1. MoMnGaN (P3̄m1, No. 164): DFT (r2SCAN) heat of formation -0.3 eV atom⁻¹
2. C16H12N2O2 (P21/c): r2SCAN+rVV10 heat of formation -0.1 eV atom⁻¹
3. gammaII-Li₂MnSiO₄: r2SCAN+U heat of formation -2.6 eV atom⁻¹
4. Sr₂ZnO₂BrCl (I4mm, No. 107): DFT (r2SCAN) heat of formation -2.5 eV atom⁻¹
5. LaNiSi3 (I4mm): DFT (r2SCAN) heat of formation -0.7 eV atom⁻¹
6. AgIrBr₆ (C2/m, No. 12): r2SCAN+rVV10 heat of formation -0.2 eV atom⁻¹
7. Ta₂WSi₂ (P4/mbm, No. 127): DFT (r2SCAN) heat of formation -0.5 eV atom⁻¹
8. Li₂NiPdCd₂In₂ (P4̄m2, No. 115): DFT (r2SCAN) heat of formation -0.4 eV atom⁻¹
9. ZrZn₁₁Ga (C2/m, No. 12): DFT (r2SCAN) heat of formation -0.1 eV atom⁻¹
10. C₂H₁₀Cl₄CuN₂ (P2₁/c, No. 14): r2SCAN+rVV10 heat of formation -0.6 eV atom⁻¹
11. NaCrGeSe₃ (P2₁/m, No. 11): r2SCAN+rVV10 heat of formation -0.8 eV atom⁻¹
12. Zr₂Pt₉Zn (P4/mmm, No. 123): DFT (r2SCAN) heat of formation -0.9 eV atom⁻¹
13. Pm(BH₄)₃ (Fm3̄c, No. 226): DFT (r2SCAN) heat of formation -0.3 eV atom⁻¹
14. V₅Te₈ (P3̄m1, No. 164): r2SCAN+rVV10 heat of formation -0.5 eV atom⁻¹
15. Pt₃ZnB (C2/m, No. 12): DFT (r2SCAN) heat of formation -0.4 eV atom⁻¹
16. SrVTeO₆ (P3̄1c, No. 163): DFT (r2SCAN) heat of formation -2.2 eV atom⁻¹
17. Sc (R3̄m, No. 166): DFT (r2SCAN) heat of formation 0.0 eV atom⁻¹
18. CrV₂O₆ (C2, No. 5): r2SCAN+U heat of formation -2.3 eV atom⁻¹
19. Ca₃Ni₂ (Cmmm, No. 65): DFT (r2SCAN) heat of formation 0.0 eV atom⁻¹
20. Co₇Sn₈ (P2/m, No. 10): DFT (r2SCAN) heat of formation 0.1 eV atom⁻¹
21. Rb₄PoO (Cmcm, No. 63): r2SCAN+rVV10 heat of formation -1.1 eV atom⁻¹
22. Ho₂Au₂In (P4/mbm, No. 127): DFT (r2SCAN) heat of formation -0.9 eV atom⁻¹
23. ScMn₄As₂ (P4₂/mnm, No. 136): DFT (r2SCAN) heat of formation -0.5 eV atom⁻¹
24. SrHoAgTe₃ (P2₁/m, No. 11): r2SCAN+rVV10 heat of formation -1.4 eV atom⁻¹